DFT results

monoclinic ordered ZnS0.4Se0.2Te0.4 (Cm), iodine at the sulfur position (I(S)) (site 1 of 2), 1 in every 6 substituted by HSE06 (remark: doubtful: it includes the strain energy of another functional's geometry) => substitution energy 2.3 eV
tetragonal V2MoNi (P4/mmm) by PBEsol => density of states within about 0.4 eV of the Fermi level 1.206 states/eV per atom
trigonal Zr6FeSi2 (P31m), neutral zirconium vacancy (V(Zr)) (14-fold site), 27-atom supercell, referenced to the pure elements by r²SCAN => defect formation energy 2.7 eV
VTaNbC3 (I4mm) by PBEsol => volume 10 Å³ per atom